[scalar-relativistic ωB97M-V] isolated neutral Sc–Ir atom pair, lowest-energy electronic solution found, vs. two non-interacting atoms (remark: not checked against measurements): two-body interaction energy at 0.3 Å separation = 9129.4 eV, two-body interaction energy at 0.35 Å separation = 6113.1 eV, two-body interaction energy at 0.4 Å separation = 4194.0 eV, two-body interaction energy at 0.45 Å separation = 2944.5 eV, two-body interaction energy at 0.5 Å separation = 2121.5 eV, two-body interaction energy at 0.6 Å separation = 1172.3 eV
[rev-vdW-DF2 on r2SCAN+rVV10 geometries] lone titanium atom on a free-standing one-layer 1H-WSe2 membrane with a top-side Se vacancy dimer (remark: the same calculation in r2SCAN+rVV10 missed its lab check; the top is a crossing of two electronic states): saddle-point energy for passing through, measured from the free-atom limit = -2.05 eV, transition-state energy of through-layer migration, adatom on the pristine layer as reference = -0.30 eV
[r2SCAN+rVV10//rev-vdW-DF2] reaction SiH* → H* + Si* on Si-terminated MnP-type RhSi(011) (axes b < a < c) (remark: not checked against measurements): energy change of the surface reaction, each species adsorbed on its own = -0.21 eV
[LC-ωPBE-D3(BJ)/SMD//B3LYP-D4 with no outer waters and a literature proton hydration energy] the aqueous equilibrium [Ti(H2O)6]³⁺ ⇌ [Ti(OH)(H2O)5]²⁺ + H⁺ (remark: the same calculation in ωB97M-V/SMD missed its lab check; the method's mean absolute error on like measurements is 4.1 log units): −log₁₀ Ka (T = 25 °C) = -4.4
[RPBE on r2SCAN geometries] Ru (Fm-3m), (111) intrinsic stacking fault, εxx = εyy = +2%, with x and y in the plane (remark: not checked against measurements): fault energy per unit area = -653 mJ/m²
[RPBE on rescaled rev-vdW-DF2 geometries] chlorine interstitial in the subsurface region of θ-CuAl2(001) (Al-terminated), 1.4 Cl/nm², most stable site at depth ≤ 2.15 Å (remark: the same calculation in rev-vdW-DF2 missed its lab check on pure metals): Cl absorption energy relative to gas-phase HCl − ½ H2 (negative = exothermic) = 2.72 eV, E − E(Cl on surface) = 4.01 eV
[r2SCAN+rVV10] amorphous SiN:H network in which H makes up 20% of the atoms (Si44N62H26 cell), one HF molecule, lowest-energy interstitial site of one cell, centre 2.1 Å from the nearest pristine host atom, shortest contact with the host H···N 1.70 Å, static configuration (remark: the glass is a bond-switching model; for the intact gas, which may also react with the glass): guest harm. vib. freq. (highest, glass fixed) = 3020 1/cm, 2nd highest harmonic vibrational wavenumber of the guest in the rigid glass = 890 1/cm, 3rd highest harmonic frequency of the guest (host atoms fixed) = 830 1/cm, harmonic vibrational frequency of the guest's 4th highest mode with the glass atoms frozen = 210 1/cm, harmonic vibrational frequency of the guest's 5th highest mode with the glass atoms frozen = 120 1/cm, harmonic vibrational frequency of the guest's 6th highest mode with the glass atoms frozen = 80 1/cm
[CCSD(T)//ωB97X-D3(BJ)] Br⁻ formation from gaseous FeOBr2 by electron-induced ion-pair dissociation, leaving FeOBr⁺ (remark: not checked against measurements; some of this molecule's thresholds have a large triples correction; spin-contaminated): 0 K thermochemical limit for the reaction = 8.61 eV
[DFT (LDA)] polar orthorhombic (Pca21) ZrO2 with Y on 6.25% of the cation sites and compensating vacancies on 1.56% of the O sites, (111) film with εxx = εyy = +1% in the film plane, one Zr30Y2O63 SQS supercell, all polar units switched together via the tetragonal phase (remark: not checked against measurements): ferroelectric switching energy barrier = 25.0 meV per formula unit, ΔE between final and initial polarization states, E_final − E_initial, with dopants kept on their original sites = 11.7 meV per formula unit, Psp (half the switching charge along c) = 48.1 μC cm⁻²
[HSE06 on r2SCAN geometries] amorphous InGaZnO_x (In/Ga/Zn molar ratio 4/2/3), Zn atom (bonded to 4 O; 2.37 Å from the defect) at interstitial H (charge -1; as a hydroxyl; nearest metals Zn at 2.4 Å, Zn at 2.6 Å, Ga at 2.7 Å, In at 2.8 Å and In at 2.8 Å) (remark: such values missed their lab check; a learned potential made the glass; metals trap two of the electrons, and in HSE06 such forms are almost never as stable as charge +1): ⁶⁷Zn quadrupolar coupling constant C_Q = 26.2 MHz
[PBEsol + Boltzmann transport with a constant relaxation time] HfIr3 (Pm-3m), r2SCAN-relaxed structure (remark: the same calculation in r2SCAN missed its lab check on Hall coefficients for a constant mean free path): low-field Hall coefficient R0 at T = 295 K = 2.09 ×10⁻¹⁰ m³/C
[r2SCAN-D4/SMD//B3LYP-D4] HF2⁻-induced splitting of GeH2(OH)-SiH3 (SiGe model cluster) at its Ge–Si bond under aqueous conditions, 3 extra explicit H2O, [etchant] = 1 M, associative alternative to the lowest pathway found (remark: this method missed its lab check; ωB97M-V's barriers for Ge and SiGe are far above those from measured etch rates): Gibbs free energy barrier at 25 °C (largest rise from the reactants or any preceding minimum) = 143.6 kJ/mol
[DD-r2SCAN] anatase (TiO2), vanadium at the Ti position, charge-state-specific ground-state geometry (remark: not checked against measurements): defect relaxation volume in charge state -1 at EF = E_VBM = 1.3 Å3, relaxation volume in charge state -1 with the Fermi level at the conduction band minimum = 1.5 Å3
[r2SCAN+rVV10] TiN (100), bare, reaction Mo(NtBu)2(NMe2)2 → Mo(NtBu)2(NMe2)* + NMe2* (Mo(NtBu)2(NMe2)2 = bis(tert-butylimido)bis(dimethylamido)molybdenum) at a full inhibitor layer of ethanol (bound by EtOH → C2H5O* + ½ H2; 6.7 per nm²), less one molecule per cell,, 1.78 nm² surface unit cell (remark: not checked against measurements): transition-state energy referenced to the reactants at infinite separation = 1.12 eV, ETS − EIS, with the adsorbed state as initial state (IS) = 1.83 eV, ETS(inhibited) − ETS(uninhibited), each at its best site = 4.14 eV
[r2SCAN+rVV10] wurtzite GaN with Zn on 25% of the cation sites and Hf on 25% of the cation sites, stress-free, one quasi-random Ga24Zn12Hf12N48 cell: mean Born effective charge of nitrogen at right angles to the c axis = -2.76 e, mean Born effective charge of nitrogen parallel to the c axis = -2.97 e
[r2SCAN ΔSCF] diamond cubic Si (Fd-3m), Sb-Cl pair (Sb(Si)–Cl(i)), charge 0, atom: Si with 1 Cl at 2.08 Å and 3 Si at 2.32 to 2.34 Å, 2.1 Å from the defect (remark: such values missed their lab check; one k-point can split like atoms by about 0.3 eV; the frozen core may make Si's shifts 10 to 20% too large): Si 2p core-level shift relative to the perfect crystal = 0.40 eV, Si 2p initial-state CLS vs. defect-free bulk = 0.42 eV, core-hole screening component of the silicon 2p XPS chemical shift vs. the defect-free crystal = -0.02 eV
[DFT-r2SCAN] β-Si3N4, P at the Si position (P(Si)), net magnetization 0 μB (q = -1), 1 μB (q = -2) (remark: it has rearranged away from the named sites; one charge is never the lowest (negative U)): offset ΔQ of the potential energy curve minima for charge states -1 and -2 = 2.77 amu^½ Å, maximum atomic displacement between charge states -1 and -2 = 0.42 Å
[PBE0-D3(BJ)] gas-phase reaction Zr(vinyl)(OMe)3 → Zr(OMe)3 + vinyl (remark: not checked against measurements): BDE_298 = 321.5 kJ/mol, reaction entropy change at 298 K, 1 bar = 178 J/(mol K)
[r2SCAN+rVV10//rev-vdW-DF2] elementary step SiH3SiH2SiH2* → SiH2SiH2* + SiH3* over the Si termination of hexagonal MoSi2(10-11) (remark: the same calculation in rev-vdW-DF2 missed its lab check; a bond is so stretched that an adsorbate may be little more than its pieces; only an estimate, as no saddle converged; further bonds break past the saddle): barrier height from the adsorbed reactant to the transition state = 0.86 eV
[PBE0-D3(BJ)/SMD//B3LYP-D4] reaction of HF with Ti(OH)3–OTi(OH)3 (model compound for TiO2) that cleaves the Ti–O linkage in aqueous solution, 1 M etchant, 3 more waters treated explicitly, bond from the metal to the incoming group forms first (remark: this method missed its lab check; includes the metal's uptake of water; the metal may hold too few waters; forms with a further bridge, which can be much lower, were left out): complexation free energy at 25 °C (reactant complex minus separated reactants) = 10.4 kJ/mol, free-energy difference at 25 °C (first intermediate, with the bond intact and a non-water entering group attached to the metal, minus separated reactants) = -24.5 kJ/mol, Gibbs free energy of TS2 (3 H transfers) relative to the separated reactants at 25 °C = 18.2 kJ/mol, second-intermediate free energy referenced to the free reactants (bond not yet broken, entering group other than water bonded to the metal, 25 °C) = 4.5 kJ/mol, relative Gibbs energy of TS3 (Ti-O scission, 25 °C, separated reactants = 0) = 17.0 kJ/mol, free energy of the product complex with respect to the isolated reactants at 25 °C = 2.0 kJ/mol
[CCSD(T)//PBE0-D3(BJ)] the gas-phase reaction MoO2Br2 → MoOBr2 + O (remark: not checked against measurements): BDE_298 = 587.4 kJ/mol
[rev-vdW-DF2] Ag_3 on low-temperature (α) cristobalite SiO2(101), 4.9 F·nm⁻², non-reacted adsorption configuration (remark: the same calculation in r2SCAN+rVV10 missed its lab check): energy of the heaped or upright form less the flat-lying form = 0.02 eV
[HSE06 + Boltzmann transport with a constant mean free path] Au2InGa2 (P63/mmc), r2SCAN-relaxed structure (remark: the same calculation in r2SCAN missed its lab check): ordinary RH (B ∥ a, B → 0, 295 K) = 0.477 ×10⁻¹⁰ m³/C, weak-field ordinary Hall constant at 295 K for a c-axis field (positive if hole-like) = 0.479 ×10⁻¹⁰ m³/C, ordinary Hall effect (OHE) coefficient averaged over orientations at 295 K (weak field, negative for electrons) = 0.478 ×10⁻¹⁰ m³/C
[LAK on r2SCAN geometries] a-Ga-Zn-O (cation ratio Ga:Zn = 2:1), interstitial H (charge 0; as H on metal; nearest metals Zn at 1.7 Å, Ga at 1.9 Å, Ga at 2.6 Å, Zn at 2.8 Å and Ga at 3.4 Å) (remark: not checked against measurements; a learned potential made the glass; the structure isn't a minimum in HSE06; this form is never the stable one in HSE06): rms width of the whole ESR spectrum from In, Ga and H hyperfine coupling = 16.7 mT, overall ESR hyperfine broadening from In, Ga and H nuclei (standard deviation σ, single dominant nucleus excluded) = 5.4 mT, participation ratio P of the spin distribution (~170-atom cell, whole cell = 1) = 0.044
[DFT-r2SCAN] amorphous In-Ga-Zn oxide (In:Ga:Zn = 1:4:1), 11 O atoms (those within 4 Å of the defect) at interstitial H (charge -1; as H on metal; nearest metals Ga at 1.6 Å, Zn at 2.5 Å, Ga at 2.7 Å, In at 2.9 Å and In at 3.3 Å) (remark: not checked against measurements; a learned potential made the glass; usually not the lowest form at this charge; without the cell's charged background, about 0.2 eV higher per unit of positive charge): mean O 1s ΔBE (initial state, same atoms, defective minus defect-free) = -0.20 eV
[ωB97X-D3(BJ)] gas-phase abstraction Ru(EtCp)(dmpd) + H → Ru(cyclo[C(CHCH3)CHCHCHCH])(dmpd) + H2, dmpd: 2,4-dimethylpentadienyl: ΔS‡ (298 K, 1 bar, doublet path, vs. separated reactants) = -98.9 J/(mol K), zero-point energy of the doublet transition state relative to the separated reactants = -6.6 kJ/mol
[PBE0-D3(BJ)//ωB97X-D3(BJ)] gas-phase electron-impact dissociative ionization e + SbF2Cl → SbF2⁺ + Cl + 2e (remark: not checked against measurements): 0 K thermochemical limit for the reaction = 12.31 eV
[ωB97X-D3(BJ)] gaseous AlHF, name: fluorohydridoaluminium: Al–H distance = 1.603 Å, Al–F distance = 1.662 Å, angle F-Al-H = 115 degrees
[DFT-HSE06] V_O–S complex near the a-Al2O3/a-In3GaZn2O8 interface, 0.4 Å from interface 1 on the amorphous In3GaZn2O8 side (remark: one site in one model; a metastable level; this method missed its lab check): Et − Ev (+1/0), a-In3GaZn2O8 = 1.19 eV
[DFT-r2SCAN] amorphous InGaZnO_x (In/Ga/Zn molar ratio 1/2/1), Ga atom (bonded to 4 O; 3.21 Å from the defect) at interstitial H (charge -1; as H on metal; nearest metals Ga at 1.6 Å, Zn at 2.1 Å, Ga at 2.7 Å, Ga at 3.1 Å and Ga at 3.2 Å) (remark: such values missed their lab check; a learned potential made the glass; usually not the lowest form at this charge; includes a lasting rearrangement of the glass): ⁷¹Ga C_Q = -8.2 MHz, quadrupolar asymmetry = 0.74
[r2SCAN+rVV10] a-Si2N2O, reaction Si-N + NH3 → Si-NH2 + H-N of one molecule with one Si-N bond, for one typical Si–N bond of length 1.69 Å, Si bound to 1 O and 3 N, departing N bound to 3 Si, Si–N–Si angles of 90° and 156° to this bond (remark: this method missed its lab check on reaction energies; a learned potential made the glass; other bonds change too; the attacked bond doesn't fully break): product-state energy with the free molecule plus empty glass as the zero of energy (negative = more stable) = 1.54 eV
[RPBE//rev-vdW-DF2] the reaction SiN(CH3)2* + H* → HN(CH3)2* + Si* on Si-terminated C49-TiSi2(021) (axes a < c < b) (remark: the saddle is only one stage's, and another may be higher; DFT didn't follow the whole path): barrier height from the separately adsorbed reactants = 1.12 eV